Simulation summary

formula  case  theory  remark  critical defect density nc for a 10% loss of lattice thermal conductivity (LTC) at room temperature [cm⁻³]  critical defect density nc for a 50% loss of lattice thermal conductivity (LTC) at room temperature [cm⁻³]
3C-SiC  Be substituting for C, neutral charge state, spin magnetic moment 2 μB  r2SCAN + T-matrix and Boltzmann transport  this method missed its lab check; leaves out scattering by the defect's spin or reorientation; may not be converged in the phonon mesh  2e+18  3.7e+19